Computed values

Compound & Case & Method & Remark & Enthalpy at 298 K relative to the separated reactants [kJ/mol] \\
\hline
product complex of the gas-phase protolysis MgCp2 + HCl → MgCpCl + CpH & S = 0 & r²SCAN-D4//ωB97X-D3(BJ) & not checked against measurements & -78.0 \\
the reactant complex of the gas-phase insertion WOF4 + SiF2 → WO(SiF3)F3 & singlet & PBE0-D3(BJ)//ωB97X-D3(BJ) & not checked against measurements & -32.0 \\
product complex for the gas-phase ligand-exchange reaction In(CH$_{3}$)$_{3}$ + TiCl$_{4}$ → In(CH$_{3}$)$_{2}$Cl + Ti(CH$_{3}$)Cl$_{3}$ & S = 0 & r²SCAN-D4//ωB97X-D3(BJ) & not checked against measurements & -63.5 \\
reactant complex of the gas-phase reaction Ru(acac)2(CO) + C6H5OH → RuH(OC6H5)(acac)2(CO) & singlet; second reactant: a molecular model of a phenolic hydroxyl; surface modeled: an oxidised carbon mask, or a resist; acac: acetylacetonate & PBE0-D3(BJ)//ωB97X-D3(BJ) & not checked against measurements & -67.5 \\
reactant complex of the gas-phase abstraction Cu(dmap)2 + OH → Cu(CH3N(CH3)CH2C(CH3)O)(dmap) + H2O & singlet; dmap: 1-dimethylamino-2-propoxide & PW6B95-D3(BJ)//ωB97X-D3(BJ) & not checked against measurements & -94.7 \\
reactant complex of the gas-phase oxidative addition Rh(MeCp) + SiHCl3 → RhH(SiCl3)(MeCp) & triplet state & PW6B95-D3(BJ)//ωB97X-D3(BJ) & not checked against measurements & -76.7 \\
reactant complex of the gas-phase oxidative addition Rh(C2H4)(acac) + CH4 → RhH(C2H4)(acac)(CH3) & singlet; acac: acetylacetonate & PBE0-D3(BJ)//ωB97X-D3(BJ) & not checked against measurements & -52.0 \\
reactant-complex minimum on the gas-phase potential energy surface for the oxidative addition Mo(C$_{6}$H$_{6}$)(CO)$_{2}$ + SiH$_{2}$Cl$_{2}$ → Mo(SiH$_{2}$Cl)(C$_{6}$H$_{6}$)Cl(CO)$_{2}$ & S = 0 & r²SCAN-D4//ωB97X-D3(BJ) & not checked against measurements & -166.5 \\